Crystal  Symmetry  Case  experiment  Theory  Result
Gd4GeO8  Pnma  at 300 K  -  r2SCAN  phonon frequency below which 50% of the heat is carried for a grain size of 100 nm 69 cm-1; phonon frequency below which 90% of the heat is carried for a grain size of 100 nm 197 cm-1
monoclinic SiAs  -  conduction-band electrons  -  HSE06 + spin-orbit coupling  peak relaxation-time-normalized power factor at room temperature with S at least 100 μV K⁻¹ in absolute value 22 ×10¹⁰ W/(m K² s)
BiSrLi  Pnma  -  -  r2SCAN and r2SCAN+rVV10  static dielectric constant ε0 18
Hg3K2Ge2S8  C2  -  -  r2SCAN+rVV10 and r2SCAN  elastic constant C46 0.1 GPa
BiAgBaSe3  P21/m  -  -  HSE06  electronic part of the relative permittivity (εel) 8.38; optical refractive index 2.90; optical anisotropy Δn 0.444; below-gap reflectance 0.237; clamped-ion polarisability 29.1 Å³ per formula unit
IrAsS4  C2/m  at 300 K  -  r2SCAN+rVV10  frequency ω at which the normalized cumulative κL reaches 50% 69 cm-1; frequency ω at which the normalized cumulative κL reaches 90% 156 cm-1
monazite-type CrPbO4  -  -  refractive index 2.36 (crocoite, at 589 nm, anisotropic crystal), size of the birefringence 0.37 (chrome yellow pigment)  r2SCAN  electronic part of the relative permittivity (εel) 4.85; ionic contribution to the dielectric constant 20.7; optical refractive index 2.20; optical anisotropy Δn 0.239; below-gap reflectance 0.141; clamped-ion polarisability 11.8 Å³ per formula unit
Zn2Sr3P4  C2/m  -  -  r2SCAN  volume 23 Å3/atom
Cr4GaSe8  F-43m  at 600 K  -  r2SCAN  100 × F_cubic/F_harmonic at classical thermal displacements 26; four-phonon share of heat-carrying phonon scattering in per cent 12; percentage contribution of tunneling to thermal conductivity 5
Ta2NiO6  P321  -  -  r2SCAN+U  mean phonon frequency ⟨ω⟩ for Ni atoms 229 cm-1; mean phonon frequency ⟨ω⟩ for Ta atoms 177 cm-1; mean phonon frequency ⟨ω⟩ for O atoms 467 cm-1
Zn2Nb Laves phase  -  -  -  r2SCAN  temperature coefficient of resistivity at room temperature 0.37 % per K; 77 K resistivity 4.8 micro-ohm cm; 300 K resistivity of a 8 nm line along the most conductive of the three axes 78 micro-ohm cm; electronic mean free path λ at room temperature weighted by contribution to the current 10 nm; Drude lifetime τD at room temperature 22 fs; electronic thermal conductivity from the Wiedemann–Franz law at room temperature 20 W m⁻¹ K⁻¹
BiLaBa2O6  C2/m  positive charge carriers (holes)  -  HSE06 + spin-orbit coupling  Seebeck coefficient (1e+18 cm⁻³ doping, 900 K) 814 μV K⁻¹; Seebeck coefficient (1e+19 cm⁻³ doping, 900 K) 616 μV K⁻¹; Seebeck coefficient (1e+20 cm⁻³ doping, 900 K) 418 μV K⁻¹; Seebeck coefficient (1e+21 cm⁻³ doping, 900 K) 224 μV K⁻¹